Calculated properties

Task: estimate the DFT-r2SCAN result for the neutral Al vacancy (VAl) (5-fold site) in rhombohedral Al2O3 (space group R3m) (35-atom simulation cell, O-rich chemical potentials).
Answer: E_f 4.0 eV

Task: estimate the DFT-PBEsol result for a neutral In vacancy in InAlSb2 (space group P3m1) (36-atom cell, from the pure elements).
Answer: E_f 1.9 eV